DFT results

Crystal; System; Method; Remark; E_act (adsorbed reactants → TS) [eV]; Barrier height measured from the separated reactants [eV]; Transition-state energy relative to the adsorbed products [eV]
amorphous SiO₂ with a surface OH density of 4.1 nm⁻²; "reaction (O)2GaMe* + H2O → (O)2Ga(OH)* + CH4 (co-reactant's ligand exchange; following O-H* + GaMe3 → O-GaMe2* + CH4 and then O-H* + O-GaMe2* → (O)2GaMe* + CH4; the grafted Ga is bonded to two O of the surface), A_cell = 1.45 nm²"; rev-vdW-DF2//r²SCAN+rVV10; "r2SCAN+rVV10 missed its lab check on barriers; one patch of a glass that a learned potential made"; 1.67; 0.68; 1.35